LDA (VWN) predicts that a sheet of zirconium diselenide has a mean electron mass of 0.32 electron masses.